Computed values

formula; symmetry; system; functional; remark; result
CH3CH2OH* decomposition to CH2CH2OH* + H* over Rh(111) in the presence of coadsorbed ethylcyclopentadienyl (EtCp) at 1.9 nm⁻²; -; surface cell area 1.57 nm²; r²SCAN+rVV10//rev-vdW-DF2; "the same calculation in rev-vdW-DF2 missed its lab check on clean surfaces' barriers; the slab's lower magnetic state isn't used; it binds differently on the clean surface; the clean surface's cell may differ in width"; ΔE_TS relative to the clean surface (gas-phase reference for both) 0.40 eV
AlN with dual cation substitution by Ca (8.33%) and Hf (8.33%) in the layered-hexagonal (h-BN-type) phase, layers held planar; -; in-plane lattice fixed to that of wurtzite (0001) at +2% biaxial strain, one Al40Ca4Hf4N48 special quasirandom structure; DFT-LDA; not checked against measurements; energy difference from the wurtzite film, E − E_film(wurtzite) 195.9 meV per formula unit
α-Ti; -; vacancy-mediated Pt diffusion on the Ti sublattice, path: the lowest for long-range travel within one plane; DFT (PBEsol); "a rival form or path lies close; this method missed its lab check"; "lowest eigenvalue of the saddle-point elastic dipole tensor relative to the orientation-averaged ground state (positive for lattice expansion) -3.4 eV; second-largest eigenvalue of the migration dipole tensor P_sad − ⟨P_gs⟩, ground state averaged over its orientations, positive sign for dilation -0.4 eV; largest principal value of the saddle-point elastic dipole tensor relative to the orientationally averaged ground-state dipole tensor (positive for lattice expansion) 5.4 eV"
β-Si3N4(0001) with 6.0 NH2 and 6.0 NH per nm²; -; "band of the symmetric N-H stretch of weakly hydrogen-bonded NH2 bonded to Hf and Si (the higher in wavenumber of 2 such; one mode per cell) at the reacting site before the step N-HfCl(NH2)2* + NH3 → N-Hf(NH2)3* + HCl (earlier: HfCl4 binds at N-H and loses Cl as HCl, then NH3 replaces the grafted group's Cl with NH2, releasing HCl (twice)), 1.5 nm² cell"; r²SCAN+rVV10; -; "avg. bond length (stretching bonds) 1.011 angstrom; axial component of the bond's Cartesian interatomic force constant 41.8 eV/Å²; length of the H···N hydrogen bond 2.42 angstrom"
clean (1-102)-oriented α-Al2O3 surface; -; "C atom (bonded to 3 H and C; one of 2 alike) of intact adsorbed acetylacetone (enol), areal coverage of 0.82 per square nanometer"; PBEsol ΔSCF on r²SCAN+rVV10 geometries; at best metastable, as a reacted form is lower; C 1s binding energy (referenced to the vacuum level of the adsorbate-free surface, calibrated to one measured line) 291.26 eV
zinc-blende CdTe; F-43m; Cl on Te's site next to P on Te's site, charge 0, Cs symmetry; PBEsol at r²SCAN's lattice; -; "mean P–Cd distance over 4 neighbors of the defect P atom in a 64-site cell with one k-point 2.509 angstrom; mean Cl–Cd distance over 3 neighbors of the defect Cl atom in a 64-site cell with one k-point 2.777 angstrom"
amorphous indium gallium zinc oxide with an atomic ratio of In:Ga:Zn = 2:3:1; -; "O atom (bonded to 1 In and 2 Ga; 3.10 Å from the defect) at an O vacancy (charge 0; the missing O was bonded to 1 In and 2 Ga; nearest metals Ga at 1.5 Å, In at 1.9 Å, Ga at 2.4 Å, Ga at 3.3 Å and Ga at 3.7 Å)"; r2SCAN meta-GGA; "such values missed their lab check; a learned potential made the glass"; "NQCC C_Q for ¹⁷O 6.62 MHz; asymmetry parameter of the nuclear quadrupole interaction 0.83"
vacancy-compensated La-doped HfO2 in the antipolar Pbca structure, 12.5% La on cation sites, 3.12% V_O on O sites; -; in-plane cell vectors of the polar phase's (111) plane scaled by +2% biaxial strain, own orientation of lowest energy, one special quasi-random Hf28La4O62 cell; r²SCAN+rVV10; -; "effective coordination number of lanthanum 7.2; average bond length of La 2.442 angstrom; effective coordination number of hafnium 6.4; average bond length of Hf 2.137 angstrom; effective coordination number of oxygen 3.2; average bond length of O 2.150 angstrom"